1. La- and Ta-codoped o-Hf0.5Zr0.5O2 (Pca2₁), La at 6.25% and Ta at 6.25% of the cation sublattice, (001) film, εxx = εyy = +2%, single SQS cell (Hf14Zr14La2Ta2O64): r2SCAN+rVV10 effective coordination number of Ta 6.1, mean bond length of Ta 2.038 Å, effective coordination number of O 3.2, mean bond length of O 2.145 Å
2. Y- and Ta-codoped o-Hf0.5Zr0.5O2 (Pca2₁), Y at 6.25% and Ta at 6.25% of the cation sublattice, -2% biaxial strain relative to the polar phase's (001) plane, lowest-energy orientation for this phase, one Hf14Zr14Y2Ta2O64 SQS cell: r2SCAN+rVV10 effective coordination number of Ta 6.6, mean bond length of Ta 2.044 Å, effective coordination number of O 3.4, mean bond length of O 2.133 Å